Simulation summary

Q: What does r²SCAN+rVV10 give for Al3SbSe4 in C2/m?
A: The ρ_calc is 3.76 g/cm³ and the cohesive energy E_c is 3.91 eV per atom.

Q: What does r²SCAN+rVV10 give for Cs3Au2Br in P4/mmm?
A: The ρ_calc is 6.43 g/cm³, the energy relative to competing phases is 5 meV per atom and the cohesive energy E_c is 2.80 eV per atom.

Q: What does r²SCAN+rVV10 give for PdNb2S5 in Cmcm?
A: The ρ_calc is 4.55 g/cm³, the energy relative to competing phases is 98 meV per atom and the cohesive energy E_c is 5.12 eV per atom.

Task: estimate the DFT-r2SCAN result for CuFeO2 in I-4m2.
Answer: ρ_calc 4.51 g/cm³ and cohesive energy E_c 4.71 eV per atom
Experiment gives CuFeO2 (delafossite, R-3m) a density of 5.503 g/cm³ (calculated from lattice constants, X-ray cell).

Q: What does r²SCAN+rVV10 give for Rb5Te2Br in Imm2?
A: The ρ_calc is 3.02 g/cm³ and the cohesive energy E_c is 2.60 eV per atom.

Q: What does DFT-r2SCAN give for Y2UO5 in R-3m?
A: The ρ_calc is 7.55 g/cm³, the energy relative to competing phases is 61 meV per atom and the cohesive energy E_c is 7.22 eV per atom.

Q: What does r²SCAN+rVV10 give for Tl2HgBr4 in Pbam?
A: The ρ_calc is 6.70 g/cm³, the energy relative to competing phases is 32 meV per atom and the cohesive energy E_c is 2.39 eV per atom.

Task: estimate the r²SCAN+rVV10 result for TlLu2CuS4 in R3m.
Answer: ρ_calc 7.10 g/cm³, energy relative to competing phases 13 meV per atom and cohesive energy E_c 5.12 eV per atom

Task: estimate the DFT-r2SCAN result for RbNaPdH2 in P4/nmm.
Answer: ρ_calc 3.78 g/cm³, energy relative to competing phases 53 meV per atom and cohesive energy E_c 2.37 eV per atom

Task: estimate the DFT-r2SCAN result for Li2CrNbO4 in P63/mmc.
Answer: ρ_calc 5.08 g/cm³, energy relative to competing phases 0 meV per atom and cohesive energy E_c 5.57 eV per atom

Task: estimate the DFT-r2SCAN result for C14 TaV2.
Answer: ρ_calc 10.50 g/cm³, cohesive energy E_c 5.90 eV per atom and DOS at the Fermi level 0.75 per eV per atom

Q: What does r²SCAN+D4 give for Ge2O3Br2 in R-3?
A: The ρ_calc is 3.57 g/cm³.